{"formula": "ScCe3K4S8", "sg": "#166", "xc": "r2SCAN+rVV10", "calculated band gap [eV]": 0.5}
{"formula": "FeYSr2O5", "sg": "#36", "xc": "r2SCAN+U", "yttrium 4d occupation number per atom": 1.3, "yttrium 4d band centre (filled states only, valence band top at zero) [eV]": -1.92, "iron 3d occupation number per atom": 5.7, "iron 3d band centre (filled states only, valence band top at zero) [eV]": -5.02, "oxygen 2p occupation number per atom": 5.2, "oxygen 2p band centre (filled states only, valence band top at zero) [eV]": -1.59}
{"formula": "CrNi2S4", "sg": "#74", "xc": "r2SCAN", "local magnetic moment on Cr [μ_B]": 2.56}
{"formula": "K2FeP2S6", "sg": "P21/c", "xc": "r2SCAN", "maximum sphere-projected spin moment [μ_B]": 3.48, "energy difference E_non-AM − E_AM between the most stable non-altermagnetic and altermagnetic orders [meV per magnetic atom]": -6.9}
{"formula": "NpNa4S5", "sg": "#87", "xc": "r2SCAN", "neptunium 6d occupation number per atom": 2.8, "neptunium 5f occupation number per atom": 3.9, "neptunium 5f band centre (filled states only, valence band top at zero) [eV]": -1.07, "sulfur 3p occupation number per atom": 4.7, "sulfur 3p band centre (filled states only, valence band top at zero) [eV]": -1.49}
{"formula": "In3La4", "sg": "#148", "xc": "r2SCAN", "formation energy from the elements [eV/atom]": -0.6}
{"formula": "Sc8P3NSe3", "sg": "R-3m", "xc": "r2SCAN", "ε″ (interband, 3 eV)": 8.5, "ε″ (interband, 5 eV)": 7.9}
{"formula": "Au6PtMg5", "sg": "#71", "xc": "r2SCAN", "CIE 1976 lightness": 88, "color coordinate a*": 0.00, "colour coordinate b*": 0.00, "C*": 1}
{"formula": "SnCo4Zr", "sg": "#216", "xc": "r2SCAN", "intensity reflection coefficient at 450 nm [%]": 55, "intensity reflection coefficient at 550 nm [%]": 60, "intensity reflection coefficient at 633 nm [%]": 64, "intensity reflection coefficient at 650 nm [%]": 65}
{"formula": "Ga3Pd2RuSc3", "sg": "#189", "xc": "r2SCAN", "mean imaginary part of the interband dielectric function from 800 to 2500 nm": 34}
{"formula": "Au5SiSb", "sg": "P4/mmm", "xc": "r2SCAN", "Re(ε) at 633 nm": -7.7, "imaginary part of the dielectric function at 633 nm": 33}
{"formula": "BiNi2Te", "sg": "#57", "xc": "r2SCAN", "shortest Ni–Te bond length [Å]": 2.59, "shortest Ni–Bi bond length [Å]": 2.73}